Task: estimate the PBEsol result for YSc3O6 in R-3.
Answer: median energy of the optical transitions 7.838 eV

Task: estimate the LDA result for Ca3CdS4 in Pmmm.
Answer: median energy of the optical transitions 5.399 eV

Task: estimate the G0W0+BSE result for PbN3Br in P2_1/m, monoclinic (at the lattice parameters of PbN3Cl).
Answer: median energy of the optical transitions 6.007 eV

Q: What does PBEsol give for SrBi2S4 (strontium bismuth sulfide) in Cmcm, orthorhombic?
A: The median energy of the optical transitions is 3.325 eV.